First-principles data

Calculations on As4 Ga5 Sb1 (Cm) with PET-OMAD-S+D3(BJ) (machine-learned potential) yield a ΔHf of -0.2 eV/atom.
With GGA-PBEsol, we obtain for Li_i[0] in B1 lead(II) selenide (32-atom cell) a largest host-atom relaxation distance of 0.300 angstrom.
Calculations on the (100) surface plane of As2 O1 Sr4 (I4/mmm) (12.0 Å film) with GGA-PBEsol yield an average nearest-neighbor distance of 2.712 angstrom, a distance between the top and bottom atomic planes of the slab of 10.11 angstrom and a min. internuclear distance of 2.409 angstrom.
Calculations on Ge_Al in Al1 Ga3 O6 (R3) (1 in 4) with GGA-PBE yield a substitutional energy of 5.4 eV.
With revTPSS, we obtain for Ge1 Ni1 Pt3 Si3 (Pm) (remark: doubtful: it includes the strain energy of another functional's geometry) a ΔHf of -0.6 eV/atom.
Calculations on the (11-20) surface of Be2BiI (P3m1) (10.3 Å film) with PET-OMat-S (machine-learned potential) (remark: doubtful: the cells may differ in a second way, such as a distortion that only some of them made, so their differences needn't come from the stated change) yield a γ_surf of 0.0 J/m².
With GGA-PBEsol, we obtain for Ti_Ge[0] in Ge1 O4 Ti1 (I41/a) (24-atom cell, from the pure elements) a defect formation energy of -4.1 eV.
With vdW-DF2, we obtain for Cd1 Mg1 O4 Zn2 (Amm2) a calculated maximum gap around the Fermi energy of 0.866 eV and a calculated energy gap between occupied and unoccupied states of 0.866 eV.